Calculations on the hexagonal Nb$_{3}$Te$_{4}$ (10$\bar{1}$0)/cubic TiN (100) interface with r2SCAN+rVV10 yield an interfacial work of separation of 1.27 J/m^2, a shortest distance across the interface of 2.18 Å and a work function difference (Nb$_{3}$Te$_{4}$ minus TiN) of 0.833 eV. With r2SCAN+rVV10, we obtain for the tetragonal Sn (101)/hexagonal TiSe (10$\bar{1}$0) interface, coincidence cell 2 an interfacial work of separation of 0.951 J/m^2, a shortest distance across the interface of 2.75 Å and a work function difference (Sn minus TiSe) of 0.497 eV.